Task: estimate the DFT (r2SCAN) result for Ti5Cu3Ga2 (space group P3m1).
Answer: density of electronic states g(E) within roughly 0.2 eV on either side of the Fermi level 0.604 states/eV per atom, spin polarisation near the Fermi level 2.82 % and maximum site-projected spin moment 0.513 μ_B

Q: What does DFT (PBEsol) give for tetragonal CaAuLi<sub>3</sub> intermetallic (space group I4mm)?
A: The density of electronic states g(E) within roughly 0.2 eV on either side of the Fermi level is 0.515 states/eV per atom, the Voigt–Reuss–Hill shear modulus is 10.27 GPa, the modulus of elasticity (Hill average) is 26.73 GPa, the stiffness matrix element C11 is 38.61 GPa, the stiffness matrix element C12 is 23.93 GPa and the stiffness matrix element C13 is 14.36 GPa.

Task: estimate the DFT-LDA result for Pd4AuCuSn2 (space group Pmmm) (-4.5% biaxial strain in the (001) plane).
Answer: density of electronic states g(E) within roughly 0.2 eV on either side of the Fermi level 0.497 states/eV per atom, strain energy 43.58 meV/atom and mean in-plane stress σ<sub>∥</sub> (positive = tensile) -11.35 GPa

Task: estimate the HSE12s result for TiNbRu2Co2 (space group Imm2) (+2.25% biaxial strain in the (010) plane, other dimensions held).
Answer: density of electronic states g(E) within roughly 0.2 eV on either side of the Fermi level 0.621 states/eV per atom, strain energy 20.56 meV/atom and mean in-plane stress σ<sub>∥</sub> (positive = tensile) 10.12 GPa

Q: What does DFT (PBEsol) give for tetragonal lithium rhodium cobalt carbide LiRhCo<sub>2</sub>C (space group P4/mmm)?
A: The density of electronic states g(E) within roughly 0.2 eV on either side of the Fermi level is 0.930 states/eV per atom, the spin polarisation near the Fermi level is -75.84 %, the maximum site-projected spin moment is 0.912 μ_B, the magnetocrystalline anisotropy energy (positive for an easy axis) is -0.156 meV/atom, the volumetric magnetocrystalline anisotropy K<sub>mc</sub> (positive for easy axis, negative for easy plane) is -2.309 MJ/m³ and the orbital contribution to the magnetic moment of the most magnetic element is 0.023 μ_B.

Q: What does DFT (PBEsol) give for RuGe2 (space group C2/m)?
A: The density of electronic states g(E) within roughly 0.2 eV on either side of the Fermi level is 0.237 states/eV per atom.

Task: estimate the DFT-LDA result for bcc Ta (biaxial ε<sub>∥</sub> = +1%, (111) plane).
Answer: density of electronic states g(E) within roughly 0.2 eV on either side of the Fermi level 1.330 states/eV per atom, Fermi-surface average of v<sub>F</sub> 6.115 10⁵ m/s, strain energy 3.273 meV/atom and mean in-plane stress σ<sub>∥</sub> (positive = tensile) 2.812 GPa

Task: estimate the hybrid DFT (HSE06) result for monoclinic tin telluride SnTe<sub>3</sub> (space group P2<sub>1</sub>/m) (lattice fixed to that of FeTe<sub>3</sub>).
Answer: density of electronic states g(E) within roughly 0.2 eV on either side of the Fermi level 0.406 states/eV per atom

Q: What does hybrid DFT (HSE06) give for hexagonal zirconium molybdenum carbide Zr<sub>2</sub>MoC<sub>2</sub> (space group P-6m2)?
A: The density of electronic states g(E) within roughly 0.2 eV on either side of the Fermi level is 0.286 states/eV per atom.

Q: What does MS-PBEl give for hexagonal Fe<sub>3</sub>Pb intermetallic (space group P6<sub>3</sub>/mmc) (lattice fixed to that of Fe<sub>3</sub>Sn)?
A: The density of electronic states g(E) within roughly 0.2 eV on either side of the Fermi level is 0.595 states/eV per atom, the spin polarisation near the Fermi level is -22.31 % and the maximum site-projected spin moment is 2.552 μ_B.

Q: What does TASK give for V5S4 (space group I4/m) (-1.2% biaxial strain in the (100) plane)?
A: The density of electronic states g(E) within roughly 0.2 eV on either side of the Fermi level is 0.549 states/eV per atom.

Task: estimate the PBEsol+SOC result for tetragonal strontium cobalt palladium germanide Sr<sub>2</sub>CoPd<sub>3</sub>Ge<sub>4</sub> (space group P-4m2).
Answer: density of electronic states g(E) within roughly 0.2 eV on either side of the Fermi level 0.535 states/eV per atom, maximum site-projected spin moment 0.847 μ_B and maximum magnitude of the site-projected orbital moment 0.062 μ_B

Task: estimate the HISS result for Ni2Cu3 (space group Immm) (-1% biaxial strain in the (100) plane) (remark: doubtful: the cells may be in different spin or electronic states, so their differences needn't come from the stated change).
Answer: density of electronic states g(E) within roughly 0.2 eV on either side of the Fermi level 0.254 states/eV per atom, spin polarisation near the Fermi level -19.98 %, maximum site-projected spin moment 0.960 μ_B and strain energy 41.45 meV/atom

Q: What does optB88-vdW give for orthorhombic tungsten germanide W<sub>5</sub>Ge (space group Cmmm)?
A: The density of electronic states g(E) within roughly 0.2 eV on either side of the Fermi level is 0.717 states/eV per atom.

Task: estimate the DFT (PBEsol) result for IrCo4Ni (space group P3m1).
Answer: density of electronic states g(E) within roughly 0.2 eV on either side of the Fermi level 1.167 states/eV per atom, spin polarisation near the Fermi level -27.50 %, maximum site-projected spin moment 1.681 μ_B and orbital contribution to the magnetic moment of the most magnetic element 0.083 μ_B

Q: What does DFT (r2SCAN) give for TiVFeCo (space group F-43m)?
A: The density of electronic states g(E) within roughly 0.2 eV on either side of the Fermi level is 0.764 states/eV per atom, the Fermi-surface average of v<sub>F</sub> is 2.704 10⁵ m/s, the spin polarisation near the Fermi level is 60.95 % and the maximum site-projected spin moment is 1.596 μ_B.

Q: What does DFT (r2SCAN) give for Co5Pd (space group P-3m1)?
A: The density of electronic states g(E) within roughly 0.2 eV on either side of the Fermi level is 0.775 states/eV per atom, the spin polarisation near the Fermi level is -65.24 % and the maximum site-projected spin moment is 1.979 μ_B.

Task: estimate the DFT (r2SCAN) result for hexagonal Ti<sub>4</sub>AlC<sub>2</sub>S (space group P-6m2).
Answer: density of electronic states g(E) within roughly 0.2 eV on either side of the Fermi level 0.269 states/eV per atom

Task: estimate the v2-sregTM result for tetragonal Ca<sub>3</sub>CuN<sub>2</sub>O (space group P4/mmm).
Answer: density of electronic states g(E) within roughly 0.2 eV on either side of the Fermi level 0.548 states/eV per atom

Q: What does LAK give for rhombohedral tantalum niobium vanadium carbide Ta<sub>2</sub>Nb<sub>2</sub>VC<sub>5</sub> (space group R3m) (biaxial ε<sub>∥</sub> = -0.75%, (0001) plane)?
A: The density of electronic states g(E) within roughly 0.2 eV on either side of the Fermi level is 0.368 states/eV per atom.

Q: What does DFT-LDA give for Ag7In (space group Pmmm)?
A: The density of electronic states g(E) within roughly 0.2 eV on either side of the Fermi level is 0.267 states/eV per atom.

Task: estimate the vdW-DF-cx result for tetragonal indium gallium aluminum phosphide InGaAlP<sub>3</sub> (space group I4mm) (lattice fixed to that of InGaAlAs<sub>3</sub>).
Answer: density of electronic states g(E) within roughly 0.2 eV on either side of the Fermi level 0.356 states/eV per atom

Q: What does optB88-vdW give for trigonal SrScNi<sub>2</sub>Ga<sub>2</sub> intermetallic (space group P-3m1)?
A: The density of electronic states g(E) within roughly 0.2 eV on either side of the Fermi level is 0.815 states/eV per atom.

Task: estimate the r²SCAN+SOC result for tetragonal tungsten nitride WN (space group I4<sub>1</sub>md).
Answer: density of electronic states g(E) within roughly 0.2 eV on either side of the Fermi level 0.369 states/eV per atom and Fermi-surface average of v<sub>F</sub> 5.748 10⁵ m/s